We ran GW (G₀W₀@r2SCAN) on Ge2SeO3 (P21) and found that its calculated band gap is 4.69 eV.
We ran r2SCAN+D3(BJ) on a selenium atom occupying a tellurium lattice site (5-fold site) in β-TeI (1/12 substitution) and found that its lattice constant a is 15.62 Å, its lattice constant b is 4.173 Å, its lattice constant c is 12.21 Å, its mean distance from the doped site to its 5 nearest neighbours is 3.009 Å and its change in volume per atom is -1.399 %.
We ran HSE on Hf2Au3(0 0 1) (P4/nmm) (film thickness 14.9 Å) and found that its calculated band gap is 0.00 eV.
When HfOsAs(10-10) (P-62m) (film thickness 11.3 Å) is calculated with HSE (remark: doubtful: the cells may differ in a second way, such as a distortion that only some of them made, so their differences needn't come from the stated change), the density of states within about 0.2 eV of the Fermi level is 0.384 states/eV per atom.
When a neutral native indium interstitial in InGa2AlS6 (C2/c) (vs. pure elements, 40 atoms/cell) is calculated with r²SCAN, the defect formation energy is 2.48 eV.
We ran HSEsol on TiNi3Al4(1 0 0) (I4/mmm) (film thickness 3.9 Å) and found that its work function is 4.25 eV.
We ran r²SCAN on Co2NiAl4(11-20) (R3m) (film thickness 4.1 Å) and found that its surface energy is 1.74 J/m2.
We ran HSE on CoAg(11-20) (P3m1) (film thickness 5.4 Å) (remark: doubtful: the cells may be in different spin or electronic states, so their differences needn't come from the stated change) and found that its density of states within about 0.2 eV of the Fermi level is 0.336 states/eV per atom, its spin polarisation near the Fermi level is -13.05 % and its largest spin moment on one atom is 2.082 μB.